Computed values

Calculations on scandium(III) iodide (R-3, no. 148) with DD-RSH-CAM yield a calculated VBM–CBM gap of 3.91 eV.
With LDA, we obtain for La1 Mg6 Sc1 (P4/mmm, no. 123) a calculated VBM–CBM gap of 0.00 eV.